DFT results

compound; space group; case; functional; remark; result; experiment
rutile SnO₂; -; +1.5% equibiaxial strain in (001); DFT (PBE); -; "orientationally averaged effective hole mass (harmonic average) 1.484 m_e; half-trace of the in-plane stress tensor (compression negative) 3.714 GPa"; -
RbGeI₃; P2₁/m, no. 11; -; DFT (LDA); -; orientationally averaged effective hole mass (harmonic average) 0.960 m_e; -
ordered W₀.₂₅Mo₀.₇₅S₀.₂₅Se₁.₇₅; -; free-standing 2D crystal, in-plane ε_xx = ε_yy = +1%; LAK; doubtful; orientationally averaged effective hole mass (harmonic average) 0.532 m_e; -
Ba2BiTaO6; Pmm2; on the lattice of Pb2BiTaO6; r²SCAN+rVV10; doubtful; orientationally averaged effective hole mass (harmonic average) 1.109 m_e; -
MgZn4O5; Cm; +2% biaxial strain in the (100) plane, other dimensions held; DFT (PBE); -; "orientationally averaged effective hole mass (harmonic average) 0.538 m_e; E(ε) − E(0) 8.219 meV per atom; half-trace of the in-plane stress tensor (compression negative) 5.368 GPa"; -
Ta2O5; Pbam; +2.4% shear strain between [100] and [010]; DFT (PBE); doubtful; orientationally averaged effective hole mass (harmonic average) 5.659 m_e; -
alpha-Ga4GeO8; C2/m; -; DFT (r2SCAN); -; orientationally averaged effective hole mass (harmonic average) 3.186 m_e; -
marcasite-type RuP₂; Pnnm, no. 58; +3% [100] uniaxial strain, lateral dimensions fixed; DFT (PBEsol); -; "orientationally averaged effective hole mass (harmonic average) 0.246 m_e; E(ε) − E(0) 15.16 meV per atom; uniaxial stress (tension positive) 11.44 GPa"; -
ZrSiO₄; P6̄m2, no. 187; -; DFT (r2SCAN); doubtful; orientationally averaged effective hole mass (harmonic average) 2.329 m_e; -
SrSc₂TiO₆; Imm2, no. 44; -; DFT (PBEsol); -; "orientationally averaged effective hole mass (harmonic average) 1.615 m_e; G_VRH 51.16 GPa; polycrystalline Young's modulus (Hill) 135.9 GPa; VRH Poisson's ratio 0.328; longitudinal wave speed c_L in a polycrystal 6.774 km s⁻¹"; -
NbS₂Cl₂; C2/m, no. 12; -1.2% [001] uniaxial strain; DFT (PBE); doubtful; orientationally averaged effective hole mass (harmonic average) 2.203 m_e; -
ordered Cd₀.₅Zn₀.₅S₀.₂Se₀.₈; Cm, no. 8; -; DFT (PBE); -; orientationally averaged effective hole mass (harmonic average) 0.247 m_e; -
YInH₆O₆; P6̄, no. 174; -; LAK; doubtful; orientationally averaged effective hole mass (harmonic average) 1.281 m_e; -
Zr2SiN4; Imma; -; DFT (PBEsol); -; orientationally averaged effective hole mass (harmonic average) 0.567 m_e; -
ZrO₂; Pnma, no. 62; -; DFT (PBE); -; orientationally averaged effective hole mass (harmonic average) 2.081 m_e; -
hexagonal Li₃Sb; -; -; PBE+D3; -; orientationally averaged effective hole mass (harmonic average) 0.418 m_e; -
ordered ZnIn₀.₅Al₁.₅O₄; R3̄m, no. 166; under 12 GPa pressure; DFT (r2SCAN); -; orientationally averaged effective hole mass (harmonic average) 1.735 m_e; -
ordered Sn₀.₂Ge₀.₄Si₀.₄; Cm, no. 8; -; TPSS; doubtful: the gap is so narrow that the bands may be inverted; orientationally averaged effective hole mass (harmonic average) 0.106 m_e; -
LuTaO₄; P4̄m2, no. 115; -; DFT (PBE); doubtful; orientationally averaged effective hole mass (harmonic average) 1.530 m_e; -
Na₂La₂O₃Se; Imm2, no. 44; -; DFT (PBE); doubtful; orientationally averaged effective hole mass (harmonic average) 0.948 m_e; -
ScInGaN3; C2/c; -; DFT (PBE); -; "orientationally averaged effective hole mass (harmonic average) 0.860 m_e; G_VRH 103.2 GPa; polycrystalline Young's modulus (Hill) 260.2 GPa; maximum zone-centre vibrational frequency of the computational cell 603.5 1/cm; relative energy vs. Imm2 ordering -0.338 meV per atom"; -
Ba3ZrTi2O9; Cmmm; -1.6% uniaxial strain along [100]; DFT (PBE); doubtful; orientationally averaged effective hole mass (harmonic average) 1.252 m_e; -
Cr₂GeO₄F₂; Pnma, no. 62; lattice fixed to that of V₂GeO₄F₂; DFT (PBEsol); doubtful; orientationally averaged effective hole mass (harmonic average) 5.030 m_e; -
ZnAl₂P₂I₂; C2, no. 5; +1% equibiaxial strain in (001); DFT (PBE); -; "orientationally averaged effective hole mass (harmonic average) 0.769 m_e; E(ε) − E(0) 1.283 meV per atom; half-trace of the in-plane stress tensor (compression negative) 0.746 GPa"; -
In₂ScAlO₆; I4/m, no. 87; under 4 GPa pressure; DFT (PBE); doubtful; orientationally averaged effective hole mass (harmonic average) 1.148 m_e; -
ordered Sn₀.₅Ge₀.₅S₀.₅Te₀.₅; R3m, no. 160; -; DFT (PBEsol); doubtful; orientationally averaged effective hole mass (harmonic average) 0.234 m_e; -
2H-ZnSe; -; -; DFT (PBE); -; orientationally averaged effective hole mass (harmonic average) 0.268 m_e; ZnSe (F-43m): hole mass 0.6 m_e (density-of-states)
ScAlO3; R3; R3 order with 71% unlike pairs; DFT (PBE); -; orientationally averaged effective hole mass (harmonic average) 1.200 m_e; -
YAlO3; R32; -; DFT (PBE); doubtful; orientationally averaged effective hole mass (harmonic average) 1.718 m_e; -
zinc-blende AlP; -; +1.6% equibiaxial strain in (001); DFT (r2SCAN); -; "orientationally averaged effective hole mass (harmonic average) 0.385 m_e; E(ε) − E(0) 4.442 meV per atom; half-trace of the in-plane stress tensor (compression negative) 2.140 GPa"; -
Ge₃Sc₂Se₃Te₃; C2/m, no. 12; under 1.5 GPa pressure; DFT (r2SCAN); doubtful; orientationally averaged effective hole mass (harmonic average) 0.323 m_e; -
ordered CdS₀.₆Se₀.₂Te₀.₂; Imm2, no. 44; -; DFT (LDA); -; orientationally averaged effective hole mass (harmonic average) 0.153 m_e; -